First-principles data

BaSn2Zn [Cmcm, no. 63], (001) facet, outermost layer BaSn2Zn, subsurface BaSn2Zn
functional: r²SCAN
work function φ: 3.55 eV

ScInS3 [Cmc21], Sc vacancy
functional: r2SCAN+rVV10 with HSE06 band edges
remark: further charges may be stable
E(2-/3-) - E_VBM: 1.27 eV
E_CBM - E(2-/3-): 1.40 eV

base-centered orthorhombic (BCO) NiTi, (010) facet, outermost layer Ti, subsurface Ni
functional: r²SCAN
surface energy γ: 1.87 J/m²

Si-I, complex of a nickel interstitial and a substitutional antimony atom
functional: r²SCAN
pair binding energy (Sb_Si^• + Ni_i^× ⇌ (Sb_Si–Ni_i)^•, positive = bound): -0.15 eV

GeSe2 [Fdd2, no. 43], hydrogen interstitial, under the most favorable growth conditions for the defect
functional: r2SCAN+rVV10 with HSE06 band edges
formation energy (charge +1, Fermi level at VBM): 0.05 eV
formation energy (charge -1, Fermi level at VBM): 3.19 eV

BaGe2O5 [Cmce, no. 64], cobalt dopant on a germanium site, at (0, 0.17, 0.82), Wyckoff 8f, defect E_form minimized over allowed chemical potentials
functional: r2SCAN with HSE06 band edges
energy of defect formation with the Fermi level at the gap centre: 0.87 eV

Pr2Ta2O7Cl2 [C2/m], (010) surface, ending in Pr2Ta2O7Cl2 over Pr2Ta2O7Cl2
functional: r²SCAN
remark: 4f levels left out
position of filled surface states above the valence band edge: 0.29 eV
empty surface state depth below EC: 0.35 eV
directionally averaged tensile surface stress: 1.5 N/m

SrSF [Cmce], F vacancy, in the growth that favours it most
functional: r2SCAN with HSE06 band edges
energy of defect formation with the Fermi level at the gap centre: 1.13 eV

O3Sn2Sr [Pcca, no. 54], (010) facet, outermost layer 2 Sn, subsurface 3 O, from the bulk band edges
functional: HSE
IP: 5.80 eV

Cu2O14Sr9Zn4 [C2/m, no. 12], lithium dopant on a strontium site, 4i site at (0.19, 0, 0.07), under the growth conditions most favorable for the defect
functional: r2SCAN with HSE06 band edges
remark: further charges may be stable
energy of defect formation with the Fermi level at the gap centre: 0.79 eV

Cl2CuF2Tl2 [Cmce, no. 64]
functional: r2SCAN+rVV10
formation energy from the elements: -1.50 eV/atom

AsBeCsO4 [Pna2_1, no. 33], (010) facet, outermost layer O, subsurface Cs, O and Be
functional: r²SCAN
position of filled surface states above the valence band edge: 0.17 eV
empty surface state depth below EC: 0.10 eV
directionally averaged tensile surface stress: 0.2 N/m

Cl6Cs2ErNa [Fm-3m, no. 225], holmium dopant on a sodium site
functional: HSE
remark: 4f levels left out
E(2+/+) - E_VBM: 4.99 eV
E_CBM - E(2+/+): 1.72 eV
E(+/0) - E_VBM: 5.88 eV
donor ionization energy (+/0): 0.83 eV
acceptor ionization energy (0/-): 6.44 eV
E_CBM - E(0/-): 0.27 eV

MgCN2 [P63/mmc], Mg vacancy
functional: r2SCAN with HSE06 band edges
remark: further charges may be stable
zero-phonon line for electron capture in charge state -1: 3.27 eV
Franck–Condon shift for electron capture at charge -1: 0.74 eV
mean phonon energy ħω for electron capture at q = -1: 75 meV
lower-bound estimate of the Huang–Rhys parameter S for electron trapping in charge state -1: 9.9
classical CC-diagram barrier to nonradiative electron trapping by a defect of charge -1: 2.16 eV
emission peak energy for radiative electron capture in charge state -1: 2.53 eV

Ti3Co5B2 [P4/mbm], (110) surface, ending in half a plane of Ti over TiCo2
functional: r²SCAN
directionally averaged tensile surface stress: 2.9 N/m

Nb4S8V [P6_3/mmc, no. 194]
functional: r²SCAN
magnetization M: 0.14 μB per atom